Calculated properties

formula, symmetry, theory, reflectivity at 450 nm [%], reflectivity at 550 nm [%], reflectivity at 633 nm [%], reflectivity at 650 nm [%]
Ni₂Si, Pmmn, r2SCAN, 46, 55, 56, 57
Sr2Ag3Sn4Ge, P-4m2, r2SCAN, 52, 53, 52, 53
Sc3Hf3TiN8, R-3m, r2SCAN, 36, 25, 18, 17
YPd2Bi, Fm-3m, r2SCAN, 35, 52, 68, 69